First-principles data

| crystal | symmetry | functional | result |
|---|---|---|---|
| monoclinic As₂TeSe₆ | C2/m | r2SCAN+rVV10 | density of electronic states at εF 0.43 per eV per atom |
| monoclinic Rb₃CeAc₂S₆ | C2/m | r2SCAN+rVV10 | formation enthalpy -2.16 eV/atom |
| Sr2RhTeO6 | C2/m | r²SCAN | calculated Eg (direct) 0.74 eV; calculated band gap including spin-orbit coupling 0.60 eV |
| hexagonal MnCoGe | P6̄2m | r²SCAN | volume scaling exponent of the magnetic moment 0.46; bulk modulus 139 GPa |
| monoclinic Na₂Cu(SO₄)₂·6H₂O | P2₁/c | r2SCAN+U | magnetic moment 0.03 μB per atom |
| monoclinic SrCuAsSe₃ | P2₁/m | r²SCAN | centre of gravity of the occupied Se 4p states with respect to the top of the valence band -3.39 eV |
| hexagonal Ac(OH)₃ | P6₃/m | HSE06 | calculated Eg (direct) 5.06 eV; calculated band gap including spin-orbit coupling 5.02 eV; calculated lowest direct energy gap with spin–orbit effects 5.02 eV |
| triclinic Mn₁₃Fe₂ | P1̄ | r²SCAN | elastic stiffness constant C24 -4.0 GPa; elastic stiffness constant C25 -6.2 GPa; elastic stiffness constant C26 28.2 GPa; elastic stiffness constant C34 1.2 GPa; elastic stiffness constant C35 2.9 GPa; elastic stiffness constant C36 -15.3 GPa |
| Ir7Zn5B3 | Pmma | r²SCAN | formation enthalpy -0.32 eV/atom |
| MgPt6Ga8 | R-3 | r²SCAN | imaginary part of the dielectric constant due to interband transitions at 3 eV 17; imaginary part of the dielectric constant due to interband transitions at 5 eV 7.8 |
| monoclinic C₁₀H₁₀K₂O₈S₂ | P2₁/c | r2SCAN+rVV10 | occupation n_3p per K atom 6.0; centre of gravity of the occupied K 3p states with respect to the top of the valence band -11.70 eV; occupation n_1s per H atom 0.6; centre of gravity of the occupied H 1s states with respect to the top of the valence band -6.13 eV; occupation n_2p per C atom 2.9; centre of gravity of the occupied C 2p states with respect to the top of the valence band -4.65 eV |
| K2ScU3O11 | C2/c | r2SCAN+U | occupation n_3p per K atom 6.0; centre of gravity of the occupied K 3p states with respect to the top of the valence band -12.78 eV; occupation n_3d per Sc atom 1.1; centre of gravity of the occupied Sc 3d states with respect to the top of the valence band -3.98 eV; occupation n_6d per U atom 1.6; centre of gravity of the occupied U 6d states with respect to the top of the valence band -4.55 eV |